Calculated properties

When TaPtS4 (P2/m, no. 10) is calculated with DFT-r2SCAN (remark: doubtful: it includes the strain energy of another functional's geometry), the formation energy is -0.71 eV per atom.
We ran MS2 on WHfS3Te (P3m1, no. 156) (remark: doubtful: it includes the strain energy of another functional's geometry) and found that its formation energy is -0.74 eV per atom.